Simulation summary

Cl2 Mg1 O8 (001) surface [#14], terminated by a half layer of O over a half layer of O, a half layer of Cl, a half layer of O, a half layer of O and Mg; r2SCAN; outward shift δz of outer O atoms with respect to mid-slab -1.28 Å
P2 Rh3 (111) surface [#115], terminated by P over Rh; r2SCAN; outward shift δz of outer P atoms with respect to mid-slab -0.13 Å